Computed values

With r2SCAN+rVV10, we obtain for a neutral vacancy on the Al sublattice (4-fold site) in lanthanum aluminum silicide LaAl₃Si (I4mm) (25-atom host supercell) an electronic DOS in a window of about ±0.4 eV centered on the Fermi energy of 0.440 states/eV per atom.
With DFT-r2SCAN, we obtain for Al₁₆P₁₀SiAs₅ (Cc) (well-separated dopants) a computed largest eigenvalue gap in the neighborhood of the Fermi level of 1.799 eV and a computed energy separation between the highest filled and lowest empty states of 0.000 eV.